| Compound | Symmetry | Functional | Lowest optical phonon at the zone centre (negative if imaginary) [cm⁻¹] |
|---|---|---|---|
| CuNiLa₂O₆ | R3̄ | PET-OMat-S (machine-learned potential) | 81.36 |
| Cd₂PbSe₃ | C2/c | GGA-PBEsol | 45.39 |
| mercury polonide | P3₁21 | PET-MAD-S 1.6 (machine-learned potential) | 24.48 |
| Co₂YLa | Amm2 | GGA-PBEsol | 78.53 |
| InSc₂N | P6₃/mmc | PET-MAD-S 1.6 (machine-learned potential) | 63.94 |
| Rh2PdZn3 | P4/mmm | GGA-PBEsol | 107.7 |
| Sn₂Pd₃Sc₂ | R3m | GGA-PBEsol | 68.84 |
| AlTa₂C | R3m | SevenNet-l3i5 (machine-learned potential) | 114.0 |